PdMoHf$_{2}$ in #225 was studied in DFT-LDA, where its electronic DOS in a window of about ±0.2 eV centered on the Fermi energy equals 0.388 states/eV per atom, its mean Fermi velocity ⟨v$_{F}$⟩ equals 4.883 10⁵ m/s, its polycrystalline shear modulus in the Voigt-Reuss-Hill approximation equals 80.04 GPa, its Young's modulus (Voigt–Reuss–Hill average) equals 210.6 GPa, its elastic stiffness c11 equals 303.8 GPa and its elastic stiffness c12 equals 133.5 GPa.
IrPdSi in F-43m was studied in r2SCAN+rVV10, where its electronic DOS in a window of about ±0.2 eV centered on the Fermi energy equals 0.336 states/eV per atom and its mean Fermi velocity ⟨v$_{F}$⟩ equals 8.927 10⁵ m/s.
Within DFT-LDA, AlMo$_{2}$Ti$_{3}$ in #123 is found to have an electronic DOS in a window of about ±0.2 eV centered on the Fermi energy of 0.983 states/eV per atom.
Within vdW-DF3-opt1, MoNbTa$_{2}$P$_{4}$ in #156 is found to have an electronic DOS in a window of about ±0.2 eV centered on the Fermi energy of 0.321 states/eV per atom.